Calculated properties

We ran HSE06 ΔSCF on r2SCAN+rVV10 geometries on an F atom (bonded to Si; F-Si 1.58 Å) of intact adsorbed SiF4 on bare monoclinic-phase HfO2 (-111) substrate (coverage 0.76 per nm²) (remark: its lab check passed, but had no case like this; at best metastable, as a reacted form is lower) and found that its F 1s core ionization energy (relative to the vacuum level of the surface with no adsorbate, calibrated using one experimental peak) is 691.55 eV.